Computed values

With hybrid DFT (HSE06), we obtain for C on O's site next to Sc on Hf's site in HfO2 [Pca21] (charge 0, spin 1/2, on the O site with 3 Hf at a mean 2.10 Å, about C1 symmetry, nucleus: Hf with 6 O at 2.09 to 2.36 Å and 1 C at 2.21 Å, 2.21 Å from the atom with the most spin) (remark: this charge is never the stable one; the electron may be partly the host's own; the isotropic part lacks core polarization) a ¹⁷⁷Hf HFC principal value A$_{ii}$ (lowest in magnitude) of 26.9 MHz, a ¹⁷⁷Hf principal hyperfine coupling constant (middle by magnitude) of 27.7 MHz and a hafnium-177 hyperfine interaction tensor eigenvalue farthest from zero of 49.0 MHz.
Calculations on fluorine incorporated on the oxygen sublattice next to silicon on the hafnium site in tetragonal HfSiO$_{4}$ [I4$_{1}$/amd, tetragonal] (charge +2, spin 1/2, about C1 symmetry, nucleus: Hf with 8 O at 2.05 to 2.56 Å, 2.15 Å from the atom with the most spin) with hybrid DFT (HSE06) (remark: the isotropic part lacks core polarization) yield a ¹⁷⁷Hf HFC principal value A$_{ii}$ (lowest in magnitude) of -14.9 MHz, a ¹⁷⁷Hf principal hyperfine coupling constant (middle by magnitude) of -16.0 MHz and a hafnium-177 hyperfine interaction tensor eigenvalue farthest from zero of -16.7 MHz.
Calculations on lanthanum incorporated on the zirconium sublattice next to scandium incorporated on the hafnium sublattice in ordered Hf$_{0.5}$Zr$_{0.5}$O$_{2}$ [Pc, monoclinic] (polar orthorhombic phase, Hf and Zr in alternate (001) planes, charge -1, spin 1/2, about C1 symmetry, nucleus: Hf with 7 O at 2.03 to 2.26 Å, 3.98 Å from the atom with the most spin) with hybrid DFT (HSE06) (remark: this charge is never the stable one; the isotropic part lacks core polarization) yield a ¹⁷⁷Hf HFC principal value A$_{ii}$ (lowest in magnitude) of 10.2 MHz, a ¹⁷⁷Hf principal hyperfine coupling constant (middle by magnitude) of 10.4 MHz and a hafnium-177 hyperfine interaction tensor eigenvalue farthest from zero of 22.9 MHz.
With hybrid DFT (HSE06), we obtain for hafnium incorporated on the aluminum sublattice next to hafnium incorporated on the aluminum sublattice in w-AlN (charge -1, spin 1/2, about Cs symmetry, nucleus: Hf with 5 N at 2.04 to 2.93 Å, part of the defect and with the most spin, mean of 2 alike) (remark: hardly checked against measurements for such a metal; the orbital term is left out, and may be large; the isotropic part lacks core polarization) a ¹⁷⁷Hf HFC principal value A$_{ii}$ (lowest in magnitude) of 5.35 MHz, a ¹⁷⁷Hf principal hyperfine coupling constant (middle by magnitude) of 11.1 MHz and a hafnium-177 hyperfine interaction tensor eigenvalue farthest from zero of -12.0 MHz.